Computed values

crystal & symmetry & method & remark & ΔE$_{mix}$ vs. P$\bar{3}$m1 Sr$_{2}$LaFe$_{3}$O$_{9}$ and P$\bar{3}$m1 Sr$_{2}$LaRu$_{3}$O$_{9}$ [meV atom⁻¹] \\
\hline
FeLaO$_{9}$Ru$_{2}$Sr$_{2}$ & No. 164 & r2SCAN+rVV10 & doubtful: it includes the strain energy of another functional's geometry & -53.03 \\